crystal & symmetry & method & formation energy [eV per atom] & experimental value \\
\hline
WMoO$_{6}$ & P2$_{1}$ & r2SCAN+rVV10 & -2.21 & - \\
WMo$_{3}$C$_{4}$ & P$\bar{6}$m2 & r²SCAN & -0.16 & - \\
LiBe$_{3}$GaS$_{5}$ & P1 & r²SCAN & -1.18 & - \\
Re$_{4}$Tc & R$\bar{3}$m & r²SCAN & 0.00 & - \\
NbSCl$_{3}$ & Cm & r2SCAN+D4 & -1.37 & - \\
Sn(NH$_{3}$)Br$_{2}$ & Cm & r2SCAN+rVV10 & -0.62 & Sn(NH3)Br2 (phase not stated): formation enthalpy = -384 kJ/mol (single crystal) \\
BaMg$_{2}$Ga$_{2}$N$_{4}$ & P4/m & r²SCAN & -0.80 & - \\
HfTi$_{3}$N$_{4}$ & Pm$\bar{3}$m & r²SCAN & -1.90 & - \\